r2SCAN+rVV10 gives SrN2 (space group I4/mmm) a G of 40 GPa and a Young's modulus of elasticity of 102 GPa.

revTPSS gives ramsdellite-type titanium(IV) oxide a net magnetization of 0.00 μB/atom.

r2SCAN gives C3NTa4 (space group No. 139) a bulk elastic modulus of 335 GPa.

PBEsol predicts that La3Mg3Ni2Ga (space group P-62m) has a computed band gap of 0.00 eV.

r2SCAN predicts that the (131) surface of TiV2C3 (space group C2/m) has a workfunction of 4.03 eV.

r2SCAN gives BeNiW (space group No. 40) a computed band gap of 0.00 eV.

r2SCAN predicts that Al3Cu6Sc2Y (space group No. 12) has a cell volume per atom of 15.6 Å³ per atom.

r2SCAN predicts that Rb2Se3V (space group No. 12) has a net magnetization of 0.00 μB/atom.

r2SCAN predicts that interstitial O in Nb5B6 (space group Cmmm) has a binding energy of an extra oxygen atom to the host lattice of -0.02 eV and a partial atomic volume of a single added O atom of 9.6 Å3.

r2SCAN predicts that Mn2RuV5(201) (space group No. 123) has a workfunction of 4.08 eV.

HSE06 gives Ga6Te5Se (space group Cmc21) a computed band gap of 1.22 eV.

r2SCAN predicts that GaRhSe3 (space group No. 62) (elements: metals) has a minimum site-exchange energy of two unlike atoms of 1.63 eV.